Calculations on the attack of HF2⁻ on Si(OH)3-OGa(OH)2(H2O) (a cluster representing gallium silicate) that breaks the Si–O bond in water (3 further explicit waters, etchant at 1 mol/L, associative path) with ωB97M-V/SMD//B3LYP-D4 (remark: this method missed its lab check; the metal has fewer neighbors than in many solids, so may react far more easily than its film; the metal may hold too few waters; forms with a further bridge, which can be much lower, were left out) yield a gas-phase electronic contribution to ΔG‡ at 25 °C of 51.6 kJ/mol, a continuum solvation contribution to the Gibbs energy of activation at 25 °C of 13.9 kJ/mol, a ΔZPE‡ at 25 °C of -19.5 kJ/mol, a thermal enthalpy contribution to ΔG‡ at 25 °C of 0.5 kJ/mol and an entropy correction (-TΔS) to the Gibbs activation energy at 25 °C of -2.1 kJ/mol.
With harmonic transition-state theory on RPBE//rev-vdW-DF2, we obtain for the reaction Rh(EtCp)(chd)* → Rh(cyclo[C(CHCH3)CHCHCHCH])(chd)* + H* on Rh(211) precovered with 11.2 H per nm² (1.78 nm² cell, chd: 1,3-cyclohexadiene) (remark: may be too fast, as any rise to the separated fragments isn't counted) a log10(s_r) at 300 °C, with s_r the reactive sticking coefficient without blocking by the layer of -15.3.
Calculations on C on Al's site next to a vacancy of O in alpha-Al2O3 in R-3c (net spin 0 μB at charge +1 and 1 μB at charge 0, in a metastable form at charge 0) with DD-r²SCAN (remark: one charge is never the lowest (negative U); such values missed their lab check) yield a PL band width W(0 K) for electron capture by the +1 state of 0.85 eV and a PL band width W(0 K) for hole capture by the 0 state of 0.87 eV.
Calculations on a C atom (bonded to 3 H and Si; one of 3 alike) of intact adsorbed SiHMe3 on amorphous HfO2 with 6.7 F per nm² (coverage 0.84 per nm²) with r²SCAN+rVV10 (remark: one small patch, and a learned potential made the glass; the surface is metastable, as it has a lower form) yield a d_C-H of 1.09 Å, a d_C-Si of 1.86 Å and a z − z(top heavy atom of the adsorbate-free surface) of -0.6 Å.
With PBEsol on r²SCAN geometries, we obtain for Ag migration by the vacancy mechanism in Ru2Al3 in I4/mmm (on Ru's site, paired with a vacancy of Ru) (remark: the same calculation in r2SCAN missed its lab check; an upper bound) a diffusion activation energy at constant vacancy concentration of 3.10 eV.
With HSE06 on r²SCAN geometries, we obtain for InSb:Ge (F-43m, N_Ge = 9.0×10²⁰ cm⁻³, 6.25% of Sb sites) (periodic array of neutral dopants, at the undoped r2SCAN+rVV10 lattice, no spin-orbit coupling) (remark: not checked against measurements) a depth of the Fermi level below the VBM (pristine host, same hole density, compensating jellium) of 0.316 eV.
Calculations on the metal atom (of those within 4 Å) whose 1s level changes most at an O vacancy (charge +2) in amorphous Ga-Zn oxide (Ga:Zn = 1:1) with HSE06 ΔSCF on r²SCAN geometries (remark: not checked against measurements; a learned potential made the glass; some sites include a lasting rearrangement of the glass) yield a 1σ scatter in ΔE_B(Ga 2p) over 9 sites where the atom is Ga of 0.29 eV.
With r2SCAN, we obtain for a Zn atom (bonded to 4 O and 1 H; to 4 O without the defect; 1.74 Å from the defect) at an O vacancy holding two H (charge +2; as one H on metal and a hydroxyl; the missing O was bonded to 1 In, 1 Ga and 2 Zn; nearest metals Zn at 2.0 Å, Zn at 2.0 Å, In at 2.2 Å, Ga at 2.4 Å and Zn at 3.4 Å) in amorphous phase of In-Ga-Zn-O with 1:1:2 cation stoichiometry (remark: such values missed their lab check; a learned potential made the glass) a C_Q (e²qQ/h) of ⁶⁷Zn of 10.2 MHz and a η_Q of 0.70.
With HSE06-D3(BJ)//r²SCAN+rVV10, we obtain for the etch step (*Ge)GeF3 + HF(g) + H2O(g) → *GeH + GeF4(g) + H2O(g) (HF breaking the last Ge-Ge back bond, with H2O as the proton's relay; once the site has reacted with 2 HF) on (111)-oriented germanium in which every top surface atom carries one H atom (1.25 nm² cell) (remark: its k-points omit Γ, so the gap may be too wide; may include the relief of strain in an etched pit; other bonds change too; the product probably lies well above its usual form) a calculated HOMO–LUMO gap of the thin slab after the step (including surface states, any gaseous product removed) of 1.79 eV, a highest occupied orbital energy ε_HOMO of the slab relative to E_vac (post-step, any volatile product removed) of -4.84 eV and a slab LUMO energy vs. vacuum after reaction, with any gas-phase product removed of -3.05 eV.
Calculations on Ru substituting for Co at the Σ9 (221)[1-10] symmetric tilt grain boundary in fluorite CoSi2 (2.36 solute atoms per nm²) with LAK + Landauer transport (remark: the same calculation in r2SCAN missed its lab check on pure metals' clean boundaries; may not be converged) yield an excess specific resistance relative to the clean boundary of -0.22 fΩ m², an ASR (area-specific resistance) of 1.83 fΩ m², a R̄ of 59.6 % and a Landauer conductance per unit cross-sectional area of 0.3258 ×10¹⁵ S/m².
With r²SCAN + one-dimensional multiphonon theory with HSE06 coupling, we obtain for the Al(As) defect in AlAs (aluminum arsenide) (net spin 0 μB at charge +4 and 1 μB at charge +3) (remark: one charge is never the lowest (negative U); one charge would lose its carrier to a band; the repulsion is overstated; such values missed their lab check badly, and real capture can be far faster) a direct nonradiative multiphonon hole capture cross section at T = 300 K, initial charge state +3 of 6.7e-22 cm².
Calculations on an O atom (bonded to 1 In and 2 Ga; 2.76 Å from the defect) at an O vacancy (charge 0; the missing O was bonded to 1 In and 2 Ga; nearest metals Ga at 1.3 Å, In at 1.9 Å, Ga at 2.0 Å, Zn at 3.3 Å and Ga at 3.4 Å) in amorphous In-Ga-Zn oxide (In:Ga:Zn = 1:4:1) with HSE06 on r²SCAN geometries (remark: such values missed their lab check; a learned potential made the glass) yield a ¹⁷O quadrupolar coupling constant C_Q of 5.43 MHz.